Computed values

harmonic transition-state theory on RPBE//rev-vdW-DF2 run on bond-breaking step that turns adsorbed HCO into adsorbed CO plus hydrogen adatom on Al/Sc-terminated Al3Sc(111) finished: log10 of the forward rate constant in s⁻¹ (200 °C) = 8.8, log10 of the forward rate constant in s⁻¹ (300 °C) = 9.8, log10 of the forward rate constant in s⁻¹ (400 °C) = 10.5, log10 of the backward rate constant in s⁻¹ (300 °C, per site at unit coverages) = 6.7
DFT-LDA run on wurtzite Al0.67Sc0.33N doped with 8.33% Gd on the cation sites, σ = 0, single SQS configuration, Al28Sc16Gd4N48 finished: static permittivity perpendicular to c (at fixed strain) = 10.62, static permittivity along c (at fixed strain) = 14.77
rev-vdW-DF2//r2SCAN+rVV10 run on Si2H6 adsorbed on α-cristobalite SiO2(101) with 4.9 Si-CH3 per nm², coverage 0.61 per nm², intact (remark: not checked against measurements) finished: adsorption energy (negative if bound) = -0.26 eV
r2SCAN+rVV10 run on clean Si(001)-(2×1) with one subsurface Sb atom just below the reaction site, reaction Si2H6(g) → Si2H5* + H* (dissociative adsorption) at the two atoms of one dimer (bare Si and bare Si), lateral cell area of 2.36 nm² (remark: not checked against measurements; its electronic state is in doubt) finished: adsorption energy before reaction (negative if bound) = -0.59 eV
GGA-PBEsol run on WSi2 (tungsten disilicide) in I4/mmm, randomly located nitrogen interstitial defects (N_i), 12.2 defects per 100 lattice sites (remark: a cell changed shape, which a film might not allow) finished: root-mean-square displacement of the atoms from their lattice sites = 0.23 Å, largest principal strain against the perfect crystal at equal volume (in any cell, uncertain by up to 2 points) = 3.2 %, mean number of Si neighbors of an interstitial = 2.4, mean number of W neighbors of an interstitial = 1.8
r2SCAN ΔSCF on HSE06 geometries run on Al2O3 on cation-terminated In0.5Ga0.5As(001), mean line of the regular O atoms inside the amorphous Al2O3 in a stack (remark: one small model of the interface; the alloy is an ordered stand-in) finished: core-level O 1s binding energy (from the valence band maximum of In0.5Ga0.5As, calibrated to one measured line) = 530.93 eV
r²SCAN run on ferroelectric LiNbO3 in R3c, S on O's site finished: Bader charge of the S atom (defect charge +6) = 2.50 e, Bader charge of the S atom (defect charge +2) = -0.02 e, Bader charge of the S atom (defect charge 0) = -1.04 e
r2SCAN ΔSCF run on bixbyite indium oxide in Ia-3, Y incorporated on the In sublattice (Y_{In}), charge 0, on the In site with 6 O at 2.13 to 2.23 Å, atom: O with 3 In at 2.16 to 2.24 Å and 1 Y at 2.20 Å, 2.2 Å from the defect (remark: such values missed their lab check) finished: core-level O 1s binding-energy shift (relative to the perfect crystal) = -0.09 eV, initial-state part of the O 1s shift (relative to the perfect crystal) = -0.22 eV, final-state (screening) part of the O 1s shift (relative to the perfect crystal) = 0.13 eV
transition-state theory on r2SCAN+rVV10 run on porous OSG (SiCOH) with CH3/Si = 2/3 (Si27C18O45H54 cell), reaction Si-O + H2 → Si-H + H-O of one molecule with one Si-O bond, at a typical Si–O–Si linkage of 143°, breaking bond 1.61 Å, target Si bonded to 4 O, leaving O to 2 Si (remark: not checked against measurements; the glass is a bond-switching model; no tunnelling or back reaction) finished: log10 of the prefactor in s⁻¹ (including the zero-point term, 25 °C) = 8.5, log10 of the rate constant in s⁻¹ (once the molecule is beside the bond, 400 °C) = -12.1, log10 of the rate per bond in s⁻¹ (in equilibrium with the gas at 1 bar, 400 °C) = -14.0, log10 of the prefactor in s⁻¹ (including the zero-point term, 400 °C) = 8.5, log10 of the rate constant in s⁻¹ (once the molecule is beside the bond, 900 °C) = -3.4, log10 of the rate per bond in s⁻¹ (in equilibrium with the gas at 1 bar, 900 °C) = -5.2
HSE06 + a hydrogenic model with r2SCAN's band mass run on anatase titanium dioxide in I41/amd, Li in an interstitial position (Li_{i}) (remark: a lower state may be missing; the host's gap is unsure; this method missed its lab check) finished: transition level above valence band (+1/0) = 3.68 eV, transition level below conduction band (+1/0) = 0.00 eV
RPBE//r2SCAN+rVV10 run on HfF4(100), reaction Hf* + 4 F* + 2 SiCl4(g) → Hf vacancy + HfF2Cl2(g) + 2 SiFCl3(g) at a top Hf atom (originally bonded to 6 F), 1.52 nm² cell (remark: r2SCAN+rVV10 missed its lab check on which materials etch) finished: overall reaction energy per atom removed = 0.31 eV
HSE06 on r2SCAN+rVV10 geometries run on free-standing (110) slab of polar orthorhombic (Pca21) HfO2 with 3 cation layers, c as the polar axis, unpassivated (remark: not checked against measurements; it may have no barrier to the lower form; only metastable) finished: surface energy (mean of both faces) = 1.9 J/m2, energy relative to the bulk monoclinic (P21/c) phase = 1496.9 meV per cation, magnitude of the difference between its faces' vacuum levels = 0.02 eV
r2SCAN with semicore states run on amorphous phase of In-Ga-Zn-O with 2:1:1 cation stoichiometry, Zn atom (bonded to 4 O at 1.88 to 2.02 Å), quenched structure 3, no defects (remark: such values missed their lab check; a learned potential made the glass) finished: quadrupole coupling C_Q of ⁶⁷Zn = 22.4 MHz
ωB97M-V/C-PCM//B3LYP-D4 run on the aqueous cleavage of the Si-Ge bond of SiH(GeH3)F-GeH3 (a cluster model of SiGe) by F⁻, 3 further explicit waters, etchant at 1 mol/L, an alternative to the lowest path found, associative path (remark: this method missed its lab check; rough, as a constrained structure stands in for a saddle; ωB97M-V's barriers for Ge and SiGe are far above those from measured etch rates) finished: Gibbs energy barrier at 25 °C (largest rise from the reactants or any minimum reached first) = 40.5 kJ/mol
CCSD(T)//ωB97X-D3(BJ) run on the gas-phase dissociative ionization e⁻ + InH(OMe) → InH + OCH3⁺ (rearranged) + 2 e⁻ (remark: not checked against measurements) finished: thermochemical threshold energy at 0 K = 8.96 eV
HISS run on Ge (germanium), Mn in an interstitial position (Mn_{i}), total magnetization (μB): 5 for q = +2, 4 for q = +1 (remark: such values missed their lab check) finished: relaxation energy (charge +2, from the geometry of charge +1) = 0.08 eV, Huang Rhys factor (charge +2, from the geometry of charge +1) = 5.1, effective phonon energy (charge +2, along the +2/+1 configuration coordinate) = 16 meV, relaxation energy (charge +1, from the geometry of charge +2) = 0.08 eV, Huang Rhys factor (charge +1, from the geometry of charge +2) = 4.8, effective phonon energy (charge +1, along the +2/+1 configuration coordinate) = 16 meV
r2SCAN-D4/SMD//B3LYP-D4 with no outer waters run on aqueous conversion of [Cu(C3H3NS)(H2O)3]⁺ (distorted tetrahedral, singlet, ligand bound by 1 ring N) to [Cu(C3H3NS)(H2O)]⁺ (linear, singlet, ligand bound by 1 ring N), balanced by liquid water; ligand, in any protonation state: thiazole (remark: not checked against measurements) finished: standard Gibbs energy change at 25 °C = -3.0 kJ/mol
RPBE//r2SCAN+rVV10 run on Ru(0001) bearing 4.0 terrace Cl per nm², etch step *RuO2Cl + *Cl → RuO2Cl2(g) (the Ru is an adatom, and takes Cl from the terrace), A = 1.01 nm² per surface cell (remark: not checked against measurements; a higher saddle may lie on the way) finished: activation barrier = 0.66 eV, reverse barrier (from the adsorbed products) = 0.21 eV, overall barrier (largest rise from any state to a later one, desorption included) = 3.45 eV
r²SCAN run on Ru2Al3 in I4/mmm, structure type Os2Al3, tensile axis ∥ [001], other σij = 0 finished: distance between the Ru-Al neighbours that the load stretches most (at 0% tensile strain) = 2.854 Å, distance between the Ru-Al neighbours that the load stretches most (at 1% tensile strain) = 2.897 Å, distance between the Ru-Al neighbours that the load stretches most (at 2.5% tensile strain) = 2.963 Å, distance between the Ru-Al neighbours that the load stretches most (at 5% tensile strain) = 3.081 Å, distance between the Ru-Al neighbours that the load stretches most (at 7.5% tensile strain) = 3.206 Å, distance between the Ru-Al neighbours that the load stretches most (at 10% tensile strain) = 3.335 Å
r2SCAN+rVV10 run on bare copper(111), inhibitor layer of 1,2,4-triazole (bound by triazole → C2H2N3* + ½ H2), slab cell with a surface area of 1.48 nm² (remark: this method missed its lab check on layers' densities and losses) finished: reaction energy per added molecule (from 0 to 0.7 per nm²) = -0.91 eV, reaction energy per added molecule (from 0.7 to 1.3 per nm²) = -1.00 eV, reaction energy per added molecule (from 1.3 to 2 per nm²) = -1.01 eV, reaction energy per added molecule (from 2 to 2.7 per nm²) = -1.00 eV, reaction energy per added molecule (from 2.7 to 3.4 per nm²) = -0.95 eV, reaction energy per added molecule (from 3.4 to 4 per nm²) = -1.01 eV
HSE06 ΔSCF on r2SCAN+rVV10 geometries run on Si(100)-2×1 surface saturated with H–Si–Si–OH dimers, all oriented the same way within a row, N atom (in N2, which has no bond to the surface; bonded to N; one of 2 alike) of reacted N2O (split into N2 (with no bond to the surface) and O (on Si)), adsorbed at a surface density of 0.85 × 10¹⁴ per cm² (remark: other products may be lower; less sure, as electrons probably drifted into a level that the hole pulls down; a charge-transfer final state, so the main line may lie higher) finished: core-level N 1s binding energy (from the vacuum level of the adsorbate-free surface, calibrated to one measured line) = 406.34 eV
scalar-relativistic LDA run on neutral Cr atom interacting with a neutral Lu atom in vacuum, spin treatment: unrestricted, state: lowest found (remark: unlike r2SCAN's) finished: net number of unpaired spins (1.5 Å apart) = 1
PBE0-D3(BJ)//ωB97X-D3(BJ) run on gas-phase dissociative electron attachment e⁻ + ScCl2(OEt) → ScCl(OEt)⁻ + Cl (remark: not checked against measurements) finished: thermochemical threshold energy at 0 K = 4.33 eV
r2SCAN+rVV10 run on layered hexagonal (held flat) AlN with Zn on 33.3% of the cation sites and Ta on 16.7% of the cation sites, stress-free, one quasi-random Al24Zn16Ta8N48 cell finished: effective coordination number of N = 4.2, mean bond length of N = 1.988 Å
CCSD(T)//ωB97X-D3(BJ) run on the gas-phase dissociative electron attachment e⁻ + TiCpH3 → TiCpH2⁻ + H (remark: not checked against measurements; some of this molecule's thresholds have a large triples correction) finished: thermochemical threshold energy at 0 K = 1.65 eV
transition-state theory on r2SCAN+rVV10 run on organosilicate glass (SiCOH) with CH3/Si = 1/3 (Si30C10O55H30 model), reaction Si-CH3 + HCl → Si-Cl + CH4 of one molecule with one Si-CH3 bond, for one 1.84 Å Si–C bond selected for low product energy, attacked Si coordinated by 3 O and 1 C, leaving C by 3 H and 1 Si, at 111°, 111° and 111° to the breaking bond (remark: not checked against measurements; the glass is a bond-switching model; may be several orders of magnitude too high; no tunnelling or back reaction) finished: log10 of the rate constant in s⁻¹ (once the molecule is beside the bond, 25 °C) = -25.2, log10 of the rate per bond in s⁻¹ (in equilibrium with the gas at 1 bar, 25 °C) = -25.7
HSE06-D3(BJ)//r2SCAN+rVV10 run on β-Si3N4(0001) without adsorbates, reaction Hf(NMe2)4 → Hf(NMe2)3* + NMe2* (dissociative adsorption), lateral cell area of 1.50 nm² (remark: not checked against measurements) finished: adsorption energy before reaction (negative if bound) = -6.64 eV
HSE run on zinc-blende silicon carbide, complex of O incorporated on the C sublattice and a C vacancy (O_{C}–V_{C}), ground-state configuration in each charge state (remark: not checked against measurements) finished: lowest principal value of the elastic dipole (positive if it expands the crystal) (charge +2, Fermi level at the valence band top) = -21.1 eV, middle principal value of the elastic dipole (positive if it expands the crystal) (charge +2, Fermi level at the valence band top) = -8.0 eV, highest principal value of the elastic dipole (positive if it expands the crystal) (charge +2, Fermi level at the valence band top) = 20.4 eV
RPBE run on NiAl (nickel monoaluminide) in Pm-3m, under uniaxial compression along [110], all other stress components relaxed (remark: not checked against measurements) finished: ideal compressive strength (first peak of the true stress) = 14.3 GPa, engineering compressive strain at the peak stress = 13 %
PBE0-D3(BJ) run on the gas-phase reaction Mo(C6H6)(CO)3 → Mo(C6H6)(CO)2 + CO (remark: the same calculation in ωB97M-V missed its lab check) finished: reaction enthalpy at 298 K = 231.7 kJ/mol, reaction entropy at 298 K and 1 bar = 160 J/(mol K)
LAK + defect scattering theory run on NiSi (nickel monosilicide) in Pnma, Ag incorporated on the Ni sublattice (Ag_{Ni}) (remark: not checked against measurements) finished: residual resistivity in the dilute limit (averaged over directions) = 2.12 μΩ cm per at.%
r²SCAN run on P at the coincidence interface of Ru(0001) with bcc Ta(110), substituting on the most compressed Ru site, one solute atom per 0.76 nm², matched at 6:5 surface cells, rotated by 19.5°, Ta strained by 0.2% and -1.8% (remark: not checked against measurements; an idealized interface, with no sites tried inside the Ta) finished: segregation energy from a substitutional site in bulk Ru (negative if bound) = -0.15 eV